First-principles data

Crystal  Symmetry  Case  Method  Remark  Result
Al3 As1 P1 Sb1  P3m1  Si-on-As substitution (Si_As) (site 1 of 2), site fraction 1/8  TM  -  calculated gap between filled and empty levels 0.000 eV
Ba₂VN₃ (barium vanadium nitride)  Cmcm  neutral vanadium-site vacancy (v_V), 36-atom supercell  HSE06  -  calculated gap between filled and empty levels 0.441 eV; net spin moment of the cell 5 μB; largest spin moment on one atom 0.872 μB
SrCuSF  P4/nmm  As substituting for S, 1 in 8  DSH  -  calculated gap between filled and empty levels 0.000 eV; largest spin moment on one atom 0.243 μB
Ga3Al3N5P  Pm  neutral Ga vacancy (site 2 of 3), 24-atom cell  HSE06  -  calculated gap between filled and empty levels 0.368 eV; net spin moment of the cell 1 μB; largest spin moment on one atom 0.537 μB
In4NAs3  P21  neutral In vacancy (site 2 of 4), 32-atom cell  HSE06  -  calculated gap between filled and empty levels 0.000 eV
Se3 Te5 Zn8  P3m1  P-on-Te substitution (P_Te) (site 5 of 5), site fraction 1/15  LDA  -  calculated gap between filled and empty levels 0.000 eV
In8P5As3  P3m1  -  vdW-DF-cx  -  calculated gap between filled and empty levels 0.194 eV
wolframite-type ScTaO4  P2/c  Se substituting for Sc, 1 in 4  HSE06  -  calculated gap between filled and empty levels 1.923 eV; net spin moment of the cell 1 μB
orthorhombic AgCNS  Pnnm  Ti substituting for Ag, 1 in 8  HISS  -  calculated gap between filled and empty levels 2.240 eV; net spin moment of the cell 1 μB; largest spin moment on one atom 1.204 μB
M-GdNbO₄  -  N-on-O substitution (N_O) (3-fold site), site fraction 1/16  HSE06  -  calculated gap between filled and empty levels 2.228 eV; largest spin moment on one atom 6.844 μB
Ga3AlPAs3  Pc  -  GGA-PBEsol  -  calculated gap between filled and empty levels 0.000 eV
NaCl-type SnSe  -  O-on-Se substitution (O_Se), site fraction 1/27  SCAN+rVV10  doubtful: the k-points may have missed a band edge, or a crossing of bands  calculated gap between filled and empty levels 0.168 eV
Pt1 S3 Se3 Sn2  P3m1  Ge-on-Sn substitution (Ge_Sn) (site 2 of 2), site fraction 1/8  optPBE-vdW  -  calculated gap between filled and empty levels 0.000 eV
Ge5 Si1  P-1  -  GFN1-xTB (tight binding)  -  calculated gap between filled and empty levels 0.178 eV
PbBi3Fe3TiO12  P1  neutral O vacancy (site 12 of 12), 40-atom cell  HSE06  not the ground state  calculated gap between filled and empty levels 0.443 eV; net spin moment of the cell 28 μB; largest spin moment on one atom 3.992 μB
Cd5 Se1 Te4  I-4m2  Bi-on-Te substitution (Bi_Te) (site 2 of 2), site fraction 1/12  HSE06  -  calculated gap between filled and empty levels 0.000 eV